A loss peak (mostly the Si-H stretch of SiH bonded to three Si) in the infrared difference spectrum (after less before, reacting groups only, field normal to the surface, 20 cm-1 line width) of the step Si-H* + SiMe3(NMe2) → Si-SiMe3* + HNMe2 on Si(110), with one H on each top Si atom (1.3 nm² cell) was studied in r2SCAN+rVV10 (remark: not checked against measurements; this method's intensities are noisy on Si and Ge, and weak ones by twofold or more; the product may have lower forms), where its loss of infrared intensity per cell, expressed as that of a single line of equal height equals 27 km/mol.